First-principles data

Q: What does DFT-PBE give for GeNiPdSi in P2_1/m, monoclinic (biaxial ε∥ = +1.5%, (001) plane)?
A: The longest distance from Pd to its first shell of neighbours is 2.890 Å and the strain normal to the (001) plane is -1.726 %.

Task: estimate the DFT-r2SCAN result for In3Ni2Pd in Cmmm, orthorhombic (P = 6 GPa).
Answer: longest distance from Pd to its first shell of neighbours 2.709 Å and change in volume -4.552 %

Task: estimate the DFT-PBEsol result for Ge4Ni3Pd in Pm, monoclinic (uniaxial strain ε = -0.75% along [001]).
Answer: longest distance from Pd to its first shell of neighbours 2.826 Å and mean transverse strain 0.255 %

Q: What does DFT-PBE give for Ni2PdPtSi4 in Pm, monoclinic (biaxial ε∥ = +1%, (001) plane)?
A: The longest distance from Pd to its first shell of neighbours is 2.848 Å and the strain normal to the (001) plane is -1.036 %.

Task: estimate the DFT-PBE result for PdPt2Te3 in Cmc2_1, orthorhombic (biaxial ε∥ = +2%, (001) plane).
Answer: longest distance from Pd to its first shell of neighbours 2.945 Å and strain normal to the (001) plane -1.683 %

Q: What does DFT-PBEsol give for CoCuFePd in Pmmm, orthorhombic (biaxial ε∥ = -1.5%, (001) plane)?
A: The longest distance from Pd to its first shell of neighbours is 2.638 Å and the strain normal to the (001) plane is 1.570 %.

Q: What does DFT-r2SCAN give for Au2InPdSn4 in P2/m, monoclinic (biaxial ε∥ = +0.75%, (001) plane)?
A: The longest distance from Pd to its first shell of neighbours is 2.816 Å and the strain normal to the (001) plane is -0.952 %.

Task: estimate the DFT-PBEsol result for Pd2Ni2SiGe3 in Pm (+2% biaxial strain in the (001) plane).
Answer: longest distance from Pd to its first shell of neighbours 3.017 Å and strain normal to the (001) plane -2.415 %

Q: What does DFT-PBEsol give for Co2Fe2Ni3Pd in Pmm2, orthorhombic (biaxial ε∥ = +3%, (001) plane)?
A: The longest distance from Pd to its first shell of neighbours is 2.596 Å and the strain normal to the (001) plane is -3.620 %.

Task: estimate the DFT-PBE result for GePd2Si in P2_1, monoclinic (uniaxial strain ε = -1% along [010]).
Answer: longest distance from Pd to its first shell of neighbours 3.181 Å and mean transverse strain 0.556 %

Task: estimate the DFT-PBEsol result for Co2PtPd in Pmmm (+1.5% biaxial strain in the (001) plane).
Answer: longest distance from Pd to its first shell of neighbours 2.679 Å and strain normal to the (001) plane -0.903 %

Q: What does DFT-PBEsol give for PdSi4Ti2Zr in Pm, monoclinic (biaxial ε∥ = +0.5%, (010) plane)?
A: The longest distance from Pd to its first shell of neighbours is 2.802 Å and the strain normal to the (010) plane is -0.474 %.

Q: What does rVV10 give for PdS4Zr in P2/m, monoclinic (biaxial ε∥ = +1.2%, (100) plane)?
A: The longest distance from Pd to its first shell of neighbours is 2.496 Å and the strain normal to the (100) plane is -1.173 %.

Q: What does DFT-PBEsol give for Co10Pd5Ni in Pm (-1% uniaxial strain along [001])?
A: The longest distance from Pd to its first shell of neighbours is 2.725 Å and the mean transverse strain is 0.288 %.

Q: What does DFT-PBEsol give for Co5Pd3 in C2/m, monoclinic (uniaxial strain ε = -4.5% along [010])?
A: The longest distance from Pd to its first shell of neighbours is 2.677 Å and the mean transverse strain is 1.338 %.

Q: What does DFT-PBE give for FePtPdNi in Pmmm (-2.4% biaxial strain in the (010) plane)?
A: The longest distance from Pd to its first shell of neighbours is 2.732 Å and the strain normal to the (010) plane is 2.660 %.

Task: estimate the DFT-PBE result for Ce4AuPdCu2 in Pmmm (at 2 GPa).
Answer: longest distance from Pd to its first shell of neighbours 3.178 Å and change in volume -2.993 %

Q: What does DFT-r2SCAN give for PtPdSi2 in Pmn21 (-3% uniaxial strain along [100])?
A: The longest distance from Pd to its first shell of neighbours is 2.919 Å and the mean transverse strain is 1.173 %.

Task: estimate the DFT-PBE result for Au2CoCuPd2 in Pm, monoclinic (biaxial ε∥ = +1%, (001) plane).
Answer: longest distance from Pd to its first shell of neighbours 2.900 Å and strain normal to the (001) plane -0.871 %

Task: estimate the DFT-PBE result for IrPd3Si4 in Pm (-1.5% uniaxial strain along [001]).
Answer: longest distance from Pd to its first shell of neighbours 2.929 Å and mean transverse strain 0.575 %

Task: estimate the DFT-PBEsol result for Ni3PdSi4 in Pm, monoclinic (uniaxial strain ε = +2.4% along [001]).
Answer: longest distance from Pd to its first shell of neighbours 2.775 Å and mean transverse strain -0.775 %